Calculated properties

We ran HSE06 hybrid DFT on neutral antisite Sr on the Mg sublattice (SrMg) in tetragonal Sr<sub>2</sub>MgIn<sub>7</sub> (P-4m2) (40-atom simulation cell, with respect to the elemental phases) (remark: doubtful: it includes the strain energy of another functional's geometry) and found that its E<sub>f</sub> is 0.63 eV.
When neutral H at an interstitial site (H<sub>i</sub>) in orthorhombic SrZrCu<sub>10</sub> (Pmmm) (24-atom simulation cell, with respect to the elemental phases) is calculated with r2SCAN+rVV10, the E<sub>f</sub> is -0.29 eV.